Calculated properties

r²SCAN+rVV10 with HSE06 band edges run on CaF2(111) on a LuN(100) substrate finished: valence band discontinuity ΔEv (positive if higher in CaF2) = -6.10 eV, conduction band discontinuity ΔEc (positive if higher in CaF2) = 2.33 eV